At the r²SCAN+rVV10 level, a substrate-free ZrO2 film with a thickness of 8 cation layers, cut parallel to the (011) plane of the polar Pca21 crystal (polar axis c, 1×2 cell, with 1 × (OH⁻ added on the positive face and H⁺ added on the negative face) per 76 Å² cell) (remark: not checked against measurements) shows an average cation Bader charge in cation layer 1 (counted from the positive polar surface) of 2.63 e, an average cation Bader charge in cation layer 2 (counted from the positive polar surface) of 2.66 e, an average cation Bader charge in cation layer 3 (counted from the positive polar surface) of 2.67 e, an average cation Bader charge in cation layer 4 (counted from the positive polar surface) of 2.68 e, an average cation Bader charge in cation layer 5 (counted from the positive polar surface) of 2.68 e and an average cation Bader charge in cation layer 6 (counted from the positive polar surface) of 2.67 e.
At the TASK on r²SCAN geometries level, In-doped SiGe (F-43m, 3.7×10²⁰ cm⁻³, 1.56% of Si sites substituted) (ordered alloy, periodic array of neutral dopants, at the undoped r2SCAN lattice, no spin-orbit coupling) (remark: not checked against measurements) shows a L-valley energy relative to the conduction band minimum in the undoped host of 0.541 eV and a Δ(EL − Ec) of the L conduction valley on doping of -0.006 eV.